Computed values

compound & space group & theory & remark & result \\
\hline
Nd2OSeF2 & P63/m & r²SCAN shifted to the HSE06 gap & 4f levels left out & absorption threshold for vertical transitions at α = 1 μm⁻¹ 3.87 eV; calculated offset of the absorption onset above the band gap 0.20 eV; absorption threshold for vertical transitions at α = 10 μm⁻¹ 4.40 eV; direct contribution to the absorption coefficient at 589 nm 0.00 per μm; ideal solar cell efficiency for a 0.5 μm thick absorber with direct absorption only 0.2 % \\
SrCo$_{6}$S$_{8}$ & No. 148 & HSE06 hybrid DFT & - & calculated direct band gap 0.82 eV \\
CsDyCdTe$_{3}$ & No. 63 & r²SCAN+rVV10 & - & density-of-states mass of conduction electrons 0.84 mₑ; effective conduction band density of states (300 K) 1.9e+19 cm⁻³; spacing of the two lowest CBs 0.17 eV; m$_{h}$* 0.49 mₑ; hole DOS mass m$_{dh}$ 0.73 mₑ; effective DOS N$_{v}$ (T = 300 K) 1.6e+19 cm⁻³ \\
Ag$_{2}$S$_{2}$O$_{7}$ & No. 2 & r2SCAN meta-GGA & - & density-of-states mass of conduction electrons 0.51 mₑ; effective conduction band density of states (300 K) 9e+18 cm⁻³; spacing of the two lowest CBs 1.90 eV; m$_{h}$* 6.2 mₑ; hole DOS mass m$_{dh}$ 8.4 mₑ; effective DOS N$_{v}$ (T = 300 K) 6.1e+20 cm⁻³ \\
monoclinic UCu$_2$Li$_2$Te$_4$ & C2/m, no. 12 & r²SCAN+rVV10 & - & density of states at the Fermi level with spin-orbit coupling 0.29 per eV per atom \\
Ir$_{3}$Ge$_{2}$ & No. 63 & r2SCAN meta-GGA & - & ⟨ε$_{2}$^inter⟩ (800–2500 nm) 21 \\
C$_{13}$H$_{18}$N$_{2}$O$_{7}$ & No. 1 & r²SCAN+rVV10 & - & stiffness coefficient c$_{24}$ -0.7 GPa; stiffness coefficient c$_{25}$ -1.8 GPa; stiffness coefficient c$_{26}$ 1.4 GPa; stiffness coefficient c$_{34}$ 2.1 GPa; stiffness coefficient c$_{35}$ -5.3 GPa; stiffness coefficient c$_{36}$ -3.5 GPa \\
La$_{6}$In$_{2}$Al & No. 189 & r2SCAN meta-GGA & - & site-projected magnetic moment of In -0.12 μB; site-projected magnetic moment of Al -0.09 μB \\
MgNb$_{2}$Co$_{3}$Sb$_{3}$ & No. 9 & r2SCAN meta-GGA & - & shortest Nb–Co distance 2.46 angstrom; shortest Co–Sb distance 2.51 angstrom; shortest Mg–Co distance 2.65 angstrom \\
Cu$_{2}$AuZn$_{3}$ & No. 65 & r2SCAN meta-GGA & - & plasma energy ħω_p 8.61 eV; root mean square (RMS) electron velocity on the Fermi surface 12.5 ×10⁵ m/s; ρ·λ 8.55 ×10⁻¹⁶ Ω m²; ħω_p,min 8.46 eV; largest intraband plasma frequency 8.79 eV; resistivity–mean free path product along the best axis 8.25 ×10⁻¹⁶ Ω m² \\
Y$_{2}$TiPt$_{4}$Al$_{3}$ & No. 115 & r2SCAN meta-GGA & - & number of electrons in occupied 3p states per Al atom 2.3; occupied Al 3p band centre relative to E$_{F}$ -3.38 eV \\
Hf4C2BiSe & P-6m2 & r2SCAN meta-GGA & - & number of electrons in occupied 6p states per Bi atom 3.4; occupied Bi 6p band centre relative to E$_{F}$ -3.72 eV; number of electrons in occupied 4p states per Se atom 4.5; occupied Se 4p band centre relative to E$_{F}$ -5.08 eV \\